The reaction O-H* + TiI4 → O-TiI3* + HI on amorphous SiO$_{2}$ surface with an OH density of 4.1 nm⁻² (cell footprint 1.45 nm²) was studied in r2SCAN+rVV10 (remark: one patch of a glass that a learned potential made; the slab has a lower form), where its d$_{TS}$(H–I) of the bond formed in the reaction equals 2.01 angstrom, its d$_{TS}$(Ti–O) of the bond formed in the reaction equals 1.94 angstrom, its O–H separation at the saddle point for the bond that breaks equals 1.11 angstrom, its Ti–I separation at the saddle point for the bond that breaks equals 3.64 angstrom, its lower bound on the imaginary frequency of the transition state equals 41 cm-1 and its zero-point vibrational energy (ZPVE) correction to the transition-state energy vs separated reactants equals -0.08 eV.
The reaction O-H* + HfI4 → O-HfI3* + HI (first ligand exchange) on hydroxylated α-Al$_{2}$O$_{3}$ substrate, (0001) face, bridging OH site density 15.3 nm⁻² (cell cross-section 1.37 nm² parallel to the surface) was studied in r2SCAN+rVV10, where its d(H–I) at the TS (bond formed) equals 1.80 angstrom, its d(Hf–O) at the TS (bond formed) equals 1.99 angstrom, its transition-state interatomic distance of the O–H bond broken in the reaction equals 1.47 angstrom, its transition-state interatomic distance of the Hf–I bond broken in the reaction equals 3.87 angstrom and its lower bound on the imaginary frequency of the transition state equals 568 cm-1.
The reaction Si-H* + HfI4 → Si-HfI3* + HI (ligand exchange on a hydrogen-ended surface) on Si(100)-(2×1), with one H on each dimer atom (1.18 nm² cell) was studied in r2SCAN+rVV10, where its d(H–I) at the TS (bond formed) equals 1.67 angstrom, its d(Hf–Si) at the TS (bond formed) equals 2.72 angstrom, its transition-state interatomic distance of the Si–H bond broken in the reaction equals 2.51 angstrom, its transition-state interatomic distance of the Hf–I bond broken in the reaction equals 3.19 angstrom and its lower bound on the imaginary frequency of the transition state equals 415 cm-1.
The reaction O-H* + HfI4 → O-HfI3* + HI on amorphous TiO$_{2}$ surface with an OH density of 4.1 nm⁻² (cell footprint 1.46 nm²) was studied in r2SCAN+rVV10 (remark: one patch of a glass that a learned potential made), where its d$_{TS}$(H–I) of the bond formed in the reaction equals 1.74 angstrom, its d$_{TS}$(Hf–O) of the bond formed in the reaction equals 2.10 angstrom, its O–H separation at the saddle point for the bond that breaks equals 1.52 angstrom, its Hf–I separation at the saddle point for the bond that breaks equals 3.37 angstrom, its lower bound on the imaginary frequency of the transition state equals 307 cm-1 and its zero-point vibrational energy (ZPVE) correction to the transition-state energy vs separated reactants equals -0.11 eV.